Simulation summary

MoReS2Se2, two-dimensional structure, biaxially strained in plane by +1% / PET-OMat-S (machine-learned potential) / energy relative to the unstrained cell: 1.996 meV/atom / mean in-plane stress, positive in tension: 1.027 N/m